| crystal | space group | system | theory | remark | result |
|---|---|---|---|---|---|
| HfZrMo4 | F-43m | neutral Mo vacancy, 24-atom cell | GGA-PBEsol | - | density of states within about 0.4 eV of the Fermi level 0.809 states/eV per atom |
| Pt8GeSi3 | C2/m | Ga substituting for Si (site 1 of 2), 16.7% Ga | GGA-PBEsol | - | density of states within about 0.4 eV of the Fermi level 0.287 states/eV per atom |
| A15 Nb₃Pb | - | neutral antisite lead on the niobium sublattice, 32-atom supercell | r²SCAN | - | density of states within about 0.4 eV of the Fermi level 0.731 states/eV per atom |
| TiTa₃C₃ | R3m | zirconium-for-tantalum substitution (site 1 of 3), 1 in every 12 substituted | LDA | - | density of states within about 0.4 eV of the Fermi level 0.402 states/eV per atom |
| Ta₂NbN₃ | P6̄ | neutral antisite tantalum on the niobium sublattice, 36-atom supercell | GGA-PBE | - | density of states within about 0.4 eV of the Fermi level 0.110 states/eV per atom |
| HfTi₅N₆ | C2/m | neutral vacancy on the titanium sublattice (site 2 of 3), 24-atom supercell | vdW-DF-C09 | - | density of states within about 0.4 eV of the Fermi level 0.341 states/eV per atom |
| NbMo₃Se₈ | Pmm2 | sulfur-for-selenium substitution (site 3 of 4), 1 in every 16 substituted | rev-vdW-DF2 | doubtful | density of states within about 0.4 eV of the Fermi level 0.287 states/eV per atom |
| TaNb | Pm3̄m | - | GGA-PBE | - | density of states within about 0.4 eV of the Fermi level 1.367 states/eV per atom; shear modulus (Hill average) 49.90 GPa; Young's modulus (Hill average) 137.2 GPa; energy of mixing from Nb and Ta in the Im-3m structure -2.304 meV/atom |
| L12 Pd₃Fe | - | zinc-for-iron substitution, 1 in every 8 substituted | r²SCAN | - | density of states within about 0.4 eV of the Fermi level 0.728 states/eV per atom; spin polarisation near the Fermi level -37.27 %; net spin moment of the cell 31.13 μB; largest spin moment on one atom 3.503 μB |
| Mg₂MnB₆ | C2/m | - | LDA | - | density of states within about 0.4 eV of the Fermi level 0.299 states/eV per atom; spin polarisation near the Fermi level 6.65 %; largest spin moment on one atom 2.854 μB |
| NbTi₃Si₄ | Pmmm | neutral antisite silicon on the titanium sublattice (site 2 of 3), 32-atom supercell | GGA-PBE | - | density of states within about 0.4 eV of the Fermi level 0.568 states/eV per atom |
| Ba-122 (BaFe₂As₂) | - | cobalt-for-iron substitution, Co doping level: 10% | AM05 | - | density of states within about 0.4 eV of the Fermi level 0.790 states/eV per atom |
| WMoSi₄ | Imma | - | r²SCAN | - | density of states within about 0.4 eV of the Fermi level 0.094 states/eV per atom |
| Li₃Mg₃Hg₂ | P6̄m2 | neutral antisite lithium on the magnesium sublattice, 24-atom supercell | GGA-PBEsol | doubtful | density of states within about 0.4 eV of the Fermi level 0.353 states/eV per atom |
| Co | Fm3̄m | iridium substitutional, 1 in every 27 substituted | GGA-PBEsol | - | density of states within about 0.4 eV of the Fermi level 1.193 states/eV per atom; spin polarisation near the Fermi level -54.42 %; net spin moment of the cell 42.82 μB; largest spin moment on one atom 1.678 μB |
| Fe₃CoPd₄Ni₄ | Pmm2 | manganese-for-iron substitution (next to 4 Co, 4 Ni and 4 Pd), Mn doping level: 16.7% | revPBE | - | density of states within about 0.4 eV of the Fermi level 0.791 states/eV per atom; spin polarisation near the Fermi level -55.94 %; net spin moment of the cell 30.06 μB; largest spin moment on one atom 3.269 μB |
| NbW₃Se₈ | Pmm2 | - | rev-vdW-DF2 | - | density of states within about 0.4 eV of the Fermi level 0.313 states/eV per atom |
| Hf₂Au | I4/mmm | neutral vacancy on the gold sublattice, -0.75% biaxial strain in the (001) plane, 27-atom supercell | GGA-PBEsol | - | density of states within about 0.4 eV of the Fermi level 0.541 states/eV per atom |
| Ge₆SiC | P3m1 | gallium-for-germanium substitution (site 3 of 6), 1 in every 24 substituted | GGA-PBEsol | - | density of states within about 0.4 eV of the Fermi level 0.131 states/eV per atom |
| Pt2AgZn | Pmmm | In substituting for Ag, under +1% of biaxial strain in the (100) plane ({100} on the underlying tetragonal axes), 1 in 8 | GGA-PBEsol | - | density of states within about 0.4 eV of the Fermi level 0.342 states/eV per atom |
| Ag₅Pb₂O₆ | P3̄1m | nitrogen-for-oxygen substitution, N doping level: 16.7% | r²SCAN+rVV10 | doubtful | density of states within about 0.4 eV of the Fermi level 0.098 states/eV per atom |
| Zr4Co7Si6 | Im-3m | Sn substituting for Si, 8.33% Sn | GGA-PBEsol | - | density of states within about 0.4 eV of the Fermi level 0.407 states/eV per atom |
| B2 YZn | Pm-3m | Cu substituting for Zn, 1 in 16 | GGA-PBEsol | - | density of states within about 0.4 eV of the Fermi level 0.909 states/eV per atom |
| Si3GeSn2 | P3m1 | P substituting for Sn (next to 4 Si), 12.5% P | PW91 | - | density of states within about 0.4 eV of the Fermi level 0.175 states/eV per atom |